A Si atom occupying a Hf lattice site neighboring the N interstitial in monoclinic hafnia (charge +2, spin 1/2, about C1 symmetry, nucleus: O with 3 Hf at 2.05 to 2.13 Å, 2.51 Å from the atom with the most spin) was studied in r²SCAN on HSE06 geometries (remark: the sign means little, as η is near 1), where its e²qQ/h for ¹⁷O equals 0.52 MHz.